Ti$_2$ZrNi (space group P4/mmm) by PBEsol+DMFT => largest long-lived d-shell local moment in the paramagnetic state 0.161 μB, largest instantaneous d-electron local moment 1.655 μB, quasiparticle mass enhancement 1.218
iron dioxide (space group P4$_2$nm), +0.8% uniaxial strain along [100] by PBEsol+DMFT => largest long-lived d-shell local moment in the paramagnetic state 1.974 μB, largest instantaneous d-electron local moment 2.403 μB, quasiparticle mass enhancement 4.732
V2PtS4Se2 (space group P3m1), on the lattice of Sn2PtS4Se2 by PBEsol+DMFT => largest long-lived d-shell local moment in the paramagnetic state 1.371 μB, largest instantaneous d-electron local moment 2.073 μB, quasiparticle mass enhancement 2.317
Cu$_2$CrInO$_4$ (space group C2/m) by PBEsol+DMFT (remark: not the ground state) => largest long-lived d-shell local moment in the paramagnetic state 2.958 μB, largest instantaneous d-electron local moment 3.091 μB
WCo$_2$GeSi$_2$ (space group P4mm) by PBEsol+DMFT => largest long-lived d-shell local moment in the paramagnetic state 0.130 μB, largest instantaneous d-electron local moment 1.332 μB, quasiparticle mass enhancement 1.163
MoFeCoPb (space group F-43m) by PBEsol+DMFT => largest long-lived d-shell local moment in the paramagnetic state 1.650 μB, largest instantaneous d-electron local moment 2.184 μB
Mn$_2$RhIn (space group F-43m), on the lattice of Mn2CoIn by PBEsol+DMFT => largest long-lived d-shell local moment in the paramagnetic state 3.701 μB, largest instantaneous d-electron local moment 3.838 μB
Y$_2$Mn$_3$RuSi$_4$ (space group C222) by PBEsol+DMFT => largest long-lived d-shell local moment in the paramagnetic state 2.591 μB, largest instantaneous d-electron local moment 2.981 μB